We ran harmonic transition-state theory on r²SCAN+rVV10//rev-vdW-DF2 on the elementary step Ir(CH2CHCH2)(CO)3* → Ir(CH2CHCH)(CO)3* + H* on NH-covered Ir(111) with 5.6 preadsorbed NH per nm² (A = 1.61 nm²) (remark: the same calculation in rev-vdW-DF2 missed its lab check on clean surfaces' barriers; a bond is so stretched that an adsorbate may be little more than its pieces; a ligand is bound by another atom than usual; the layer rearranges into a higher form than its reference, and a lower one may exist; an adsorbed state may be short-lived; the layer has a lower arrangement that the search missed; the barrier may be far too high, as the path may not begin at the reactant's lowest pose; the search may have missed a lower arrangement of the layer; may be too fast, as any rise to the separated fragments isn't counted) and found that its log10 k_fwd (s⁻¹) at 200 °C is 6.7, its log10 k_fwd (s⁻¹) at 300 °C is 7.9 and its log10 k_fwd (s⁻¹) at 400 °C is 8.7.
When the elementary step RuCl2(CO)3* → RuCl(CO)3* + Cl* on B-covered Ru(0001) with 23.6 preadsorbed B atoms per nm² (A = 1.02 nm²) is calculated with harmonic transition-state theory on optB88-vdW//rev-vdW-DF2 (remark: the same calculation in rev-vdW-DF2 missed its lab check on clean surfaces' barriers; the surface itself rearranges; the layer has a lower arrangement that the search missed; the saddle has no imaginary mode on a rigid slab; the search may have missed a lower arrangement of the layer; may be too fast, as any rise to the separated fragments isn't counted; further bonds break past the saddle), the log10 k_fwd (s⁻¹) at 200 °C is 10.0, the log10 k_fwd (s⁻¹) at 300 °C is 10.6 and the log10 k_fwd (s⁻¹) at 400 °C is 10.9.
When the decomposition of CH3CH2I* to CH3CHI* + H* on the (110) surface of molybdenum precovered with ethylbenzene at 1.7 molecules per square nanometer (1.75 nm² cell, PhEt: ethylbenzene) is calculated with harmonic transition-state theory on RPBE//rev-vdW-DF2 (remark: the barrier may be far too high, as the path may not begin at the reactant's lowest pose; the layer rearranges into a higher form than its reference, and a lower one may exist; the search may have missed a lower arrangement of the layer; the path may rise further; only an estimate, as no saddle converged; further bonds break past the saddle), the log10 k_fwd (s⁻¹) at 200 °C is -8.1, the log10 k_fwd (s⁻¹) at 300 °C is -4.4 and the log10 k_fwd (s⁻¹) at 400 °C is -1.7.
When the reaction SiH3N(CH3)2* → SiH2N(CH3)2* + H* on Si-terminated MnP-type RhSi(011) (axes b < a < c) precovered with 12.6 Si per nm² (1.58 nm² cell) is calculated with harmonic transition-state theory on r²SCAN+rVV10//rev-vdW-DF2 (remark: the same calculation in rev-vdW-DF2 missed its lab check on clean surfaces' barriers; the search may have missed a lower arrangement of the layer; may be too fast, as any rise to the separated fragments isn't counted), the log10 k_fwd (s⁻¹) at 200 °C is 9.0, the log10 k_fwd (s⁻¹) at 300 °C is 9.5, the log10 k_fwd (s⁻¹) at 400 °C is 9.9 and the log10 of the reactive sticking probability at 300 °C is -0.5.
We ran harmonic transition-state theory on RPBE//rev-vdW-DF2 on the reaction Co(Me-amd)2* → Co(CH3NC(CH3)NCH2)(Me-amd)* + H* on Co/Si-terminated CoSi(100) precovered with 2.6 N(CH3)2 per nm² (1.56 nm² cell, Me-amd: N,N'-dimethylacetamidinate) (remark: may be too fast, as any rise to the separated fragments isn't counted; the reactant is unbound in this method, so this means little) and found that its log10 k_fwd (s⁻¹) at 200 °C is -2.5, its log10 k_fwd (s⁻¹) at 300 °C is 0.3 and its log10 k_fwd (s⁻¹) at 400 °C is 2.3.
We ran harmonic transition-state theory on RPBE//rev-vdW-DF2 on SiF3CH3* → CH3* + SiF3* on the Ni/Si-terminated NiSi(010) surface (b < a < c) (remark: only an estimate, as no saddle converged; the reactant is unbound in this method, so this means little) and found that its log10 k_fwd (s⁻¹) at 200 °C is -4.5, its log10 k_fwd (s⁻¹) at 300 °C is -1.8 and its log10 k_fwd (s⁻¹) at 400 °C is 0.1.
We ran harmonic transition-state theory on RPBE//rev-vdW-DF2 on the elementary step SiH4* → SiH3* + H* on NiSi2(111) (Si termination) with CO pre-adsorbed at 7.8 per nm² (A = 1.15 nm²) (remark: the surface itself rearranges; the layer rearranges into a lower form than its reference; an adsorbed state may be short-lived; the layer has a lower arrangement that the search missed; counts from the reactant's rearranged layer; the top may be too high, as its layer is in a higher form than the reactant's; the layer is metastable; only an estimate, as no saddle converged; the reactant is unbound in this method, so this means little) and found that its log10 k_fwd (s⁻¹) at 200 °C is 3.8, its log10 k_fwd (s⁻¹) at 300 °C is 5.2 and its log10 k_fwd (s⁻¹) at 400 °C is 6.2.
When the reaction Mo(NH2)Cp2* + H* → Mo(NH2)(Cp)* + CpH* on Mo/N-terminated β-Mo2N(001) is calculated with harmonic transition-state theory on RPBE//rev-vdW-DF2 (remark: an adsorbate's ring lies on the surface, and has nearly left its metal; only an estimate, as no saddle converged), the log10 of the forward rate coefficient in s⁻¹ per surface site at 200 °C, for unit coverages of the reactants is -6.1, the log10 of the forward rate coefficient in s⁻¹ per surface site at 300 °C, for unit coverages of the reactants is -2.8 and the log10 of the forward rate coefficient in s⁻¹ per surface site at 400 °C, for unit coverages of the reactants is -0.4.